Calculated properties

Q: What does r²SCAN with semicore states give for an O atom (bonded to 3 In and 1 Zn at 1.99 to 2.17 Å) in amorphous In-Ga-Zn oxide (In:Ga:Zn = 4:1:1) (defect-free, quenched sample 5) (remark: such values missed their lab check; a learned potential made the glass)?
A: The ¹⁷O quadrupolar coupling constant C_Q is -1.37 MHz.

Task: estimate the transition-state theory on HSE06-D3(BJ)//r²SCAN+rVV10 with a CCSD(T) cluster correction result for the etch step (*O)2SiCl2 + HCl(g) + H2O(g) → (*O)SiCl3 + *OH + H2O(g) (HCl breaking the Si-O back bond, with H2O as the proton's relay) on (0001) face of alpha-quartz SiO2 bearing 9.7 geminal silanols per square nanometer (1.44 nm² surface cell) (remark: r2SCAN+rVV10 missed its lab check on barriers; a lower path may exist; a proton is already shared or passed in the adsorbed state).
Answer: log₁₀[k(25 °C)/s⁻¹] for reaction from the adsorbed complex -26.9, log₁₀[k(250 °C)/s⁻¹] for reaction from the adsorbed complex -10.6 and log₁₀[k(600 °C)/s⁻¹] for reaction from the adsorbed complex -1.9